Simulation summary

gaseous Y(NH2)3⁻, doublet, anion of: triamidoyttrium by ωB97X-D3(BJ) → Y-N distance (center to ligand) 2.194 Å, N-Y-N angle 110 degrees